First-principles data

HfZrNi₂Ge₄ [P4mm, tetragonal], Pt_Ni, substituted fraction x = 1/8
functional: PET-OMat-S (machine-learned potential)
substitution energy: -0.05 eV